DFT results

compound	space group	system	functional	remark	density of states within about 0.4 eV of the Fermi energy [states/eV per atom]
Ge2SiSn	Pm, no. 6	substitutional Sb impurity at the Ge site (site 4 of 6), 8.33% Sb	GGA-PBE	doubtful	0.161
Hf6N7Zr	C2/m, no. 12	substitutional Cl impurity at the N site (site 1 of 4), 7.14% Cl	r²SCAN	-	0.280